{"compound": "ordered In0.75Al0.25N", "space_group": "R3m", "system": "-2% isotropic strain within the (10-10) plane", "method": "GFN1-xTB (tight binding)", "elastic strain energy [meV/atom]": 5.554, "average of the two in-plane principal stresses (tension taken as positive) [GPa]": -2.721}